Calculated properties

tetragonal BaMg₂PtAg (space group No. 107) was studied in DFT (r2SCAN), where its principal EFG component V_zz at the Pt site equals -16.0 ×10²¹ V/m² and its asymmetry parameter of the electric field gradient at Pt equals 0.00. orthorhombic Tb₂OsB₆ (space group No. 55) was studied in DFT (r2SCAN), where its principal EFG component V_zz at the Os site equals -5.53 ×10²¹ V/m², its asymmetry parameter of the electric field gradient at Os equals 0.98, its Os quadrupolar coupling magnitude equals 115 MHz and its frequency of the uppermost Os NQR line equals 66.1 MHz.